First-principles data

Within r2SCAN+rVV10, the band of the Ge-H stretch of GeH bonded to Ge and two Si (one mode per cell) at the reacting site after the step NH3(g) → NH2* + H* (at the two atoms of one dimer (bare Ge and bare Ge)) on (2×1) Si(001) with H termination everywhere else (simulation cell of 2.4 nm²) (remark: the product may have lower forms) is found to have a mean internuclear distance r of the bonds taking part in the stretch of 1.538 angstrom and a bond-parallel Cartesian force constant k_∥ between the two bonded atoms of 15.2 eV/Å².
Within PBEsol, the band of the antisymmetric Si-Cl stretch of Cl bonded to Si (mixed with the skeletal bend at Si bonded to C, two Cl and O; one mode per cell) at the reacting site after the step O-H* + Si(nPr)Cl3 → O-Si(nPr)Cl2* + HCl on Q³ α-cristobalite SiO₂(101) surface (4.9 SiOH nm⁻²) (simulation cell of 1.6 nm²) (remark: the product may have lower forms) is found to have a mean internuclear distance r of the bonds taking part in the stretch of 2.063 angstrom.
The band of the N-H stretch of weakly hydrogen-bonded NH2 bonded to Hf and Si (one mode per cell) at the reacting site before the step N-HfCl3* + NH3 → N-HfCl2(NH2)* + HCl (earlier: HfCl4 binds at N-H and loses Cl as HCl) on β-Si₃N₄(0001) covered with NH₂ (6.0 nm⁻²) and NH (6.0 nm⁻²) (simulation cell of 1.5 nm²) was studied in PBEsol, where its mean internuclear distance r of the bonds taking part in the stretch equals 1.041 angstrom.